Calculated properties

Formula; Symmetry; Functional; Difference between the minimum direct gap and the fundamental gap in PBEsol-1/2 [eV]
Mg2SnO4 (magnesium tin oxide); Cmc21; PBEsol-1/2; 0.10